Calculated properties

r²SCAN+rVV10 predicts that PtBr₂F₂ in Cmmm, #65 has a volume of 18.8 Å³/atom.

DFT-r2SCAN gives LuNiSn₄ in Cmmm, #65 a mean ε2 of the transitions between bands from 800 to 2500 nm of 48.4, a mean absorption of a small sphere in water from 700 to 1350 nm of 3.6 μm² per μm³ and a mean absorption of a small sphere in water from 400 to 700 nm of 13.0 μm² per μm³.